LiMnOs3 (P-3m1) was studied in r2SCAN meta-GGA, where its E_f equals 0.0 eV atom⁻¹.
SbAsTe₂Se (Pnma) was studied in r2SCAN+rVV10, where its bulk modulus equals 25 GPa.
Hf₂InFeO₆ (Pc) was studied in r2SCAN+U, where its E_f equals -2.9 eV atom⁻¹.
Within r2SCAN+rVV10, InSn3Sb (Imm2) is found to have a shear modulus of 24 GPa and an elastic modulus (E) of 61 GPa.
SnRu₃ (Pmmn) was studied in r2SCAN meta-GGA, where its magnetization M equals 0.0 μB per atom.
Cd₂SrO₃ (P3̄m1) was studied in AFQMC on the volume (with the RPA's size correction), where its volume from auxiliary-field quantum Monte Carlo equals 14.06 Å³/atom, its ΔV/V (AFQMC − DFT) equals -1.1 % and its bulk modulus K calculated with AFQMC equals 140 GPa.
Within r2SCAN meta-GGA, Mo₃N₄ (P3̄1m) is found to have a calculated density of 7.68 g/cc, a crystal binding energy relative to isolated atoms of 5.65 eV atom⁻¹ and a Fermi-level density of states of 0.11 per eV per atom.
FeMoO3 (R3c) was studied in r2SCAN+U, where its calculated density equals 5.96 g/cc.
TiAl₂Sr₂O₇(101) (P4̄2₁m) was studied in r2SCAN meta-GGA, where its specific surface energy equals 1.0 J/m².
Nb₂ScO₆ (P2₁/c) was studied in r2SCAN meta-GGA, where its E_f equals -3.1 eV atom⁻¹.
Within r2SCAN meta-GGA, Ti5VN8 (F-43m) is found to have a bulk modulus of 249 GPa.
Within r2SCAN+rVV10, SnCaN₂ (I4̄2d) is found to have an energy relative to competing phases of 74 meV/atom.
Within r2SCAN meta-GGA, InGe₃N₅ (Pca2₁) is found to have a theoretical direct band gap of 1.78 eV.
triniobium aluminide(210) (P4₂/n) was studied in r2SCAN meta-GGA, where its specific surface energy equals 2.1 J/m².
Within DFT (PBEsol), Mg5Nb3O12 (R3c) is found to have a bulk modulus of 160 GPa.
SrTiO₅Te (P2₁/c) was studied in r2SCAN meta-GGA, where its calculated density equals 5.17 g/cc and its crystal binding energy relative to isolated atoms equals 5.38 eV atom⁻¹.
Within r2SCAN+rVV10, Co₂Nb (I4/mmm) is found to have an E_f of 0.0 eV atom⁻¹. When Co2Nb (Fd-3m) is measured, the formation enthalpy is -13.7 kcal/mol (298 K).
Be₃Mn (I4/mmm) was studied in r2SCAN, under hydrostatic pressure, where its bulk modulus from hydrostatic compression equals 166 GPa.
Within r2SCAN meta-GGA, Ag₃O (P3̄m1) (remark: the magnetic order is undecided) is found to have a magnetization M of 0.1 μB per atom.
Within PET-OMat, harmonic, on a structure that the potential relaxed and DFT didn't, Sc2HfSi (P42/n) is found to have a MLIP-predicted lowest ω_opt(Γ) (< 0 if imaginary) of -6 cm-1, an ω_max(Γ) (MLIP, no LO-TO splitting) of 314 cm-1, a MLIP-predicted frequency of the softest cell-doubling mode (negative for an unstable mode) of 12 cm-1, a largest imaginary phonon frequency from a machine-learning potential (given as negative, 0 if none) of -6 cm-1 and a highest phonon frequency from a machine-learned interatomic potential of 315 cm-1.
Within r2SCAN meta-GGA, RbLiN₂O₆ (Pc) is found to have an E_f of -1.0 eV atom⁻¹.
Tc₂OBr₂Cl₄ (C2/m) (element: Tc) was studied in r2SCAN+U+V, where its average linear-response Hubbard U (r2SCAN) equals 4.05 eV and its average metal–ligand intersite Hubbard V from linear response (r2SCAN) equals 0.53 eV.
Os₃Ti (R3̄m) was studied in r2SCAN meta-GGA, where its theoretical Eg equals 0.0 eV.
AuPtDy (Cmcm) was studied in r2SCAN meta-GGA, where its shear modulus equals 38 GPa and its elastic modulus (E) equals 103 GPa.